Simulation summary

single Ni adatom at a close-packed step of Rh(100) by transition-state theory on PBEsol (remark: the same calculation in r2SCAN+rVV10 missed its lab check on barriers) -> rate constant k(25 °C) per path for hops along the step's lower edge 7.6 s⁻¹, rate constant k(100 °C) per path for hops along the step's lower edge 1900 s⁻¹, rate constant k(250 °C) per path for hops along the step's lower edge 1e+06 s⁻¹, rate constant k(400 °C) per path for hops along the step's lower edge 3.4e+07 s⁻¹